[PET-OMat-S (machine-learned potential)] CdZnSe2 (P3m1), Bi substituting for Se (next to 3 Cd and 1 Zn), 1 in 16: energy of substitution = 2.61 eV
[AM05] GeSb2Te4 (R-3m), Si substituting for Sb, 1 in 8 (remark: doubtful: it includes the strain energy of another functional's geometry): energy of substitution = 0.34 eV
[rev-vdW-DF2] NbMoB4 (P6/mmm, No. 191), W_Nb, 1 in 4 (remark: doubtful: it includes the strain energy of another functional's geometry): energy of substitution = 1.89 eV
[LDA] GeSi7 (R3m), P substituting for Ge, 1 in 4 (remark: doubtful: it includes the strain energy of another functional's geometry): energy of substitution = 0.06 eV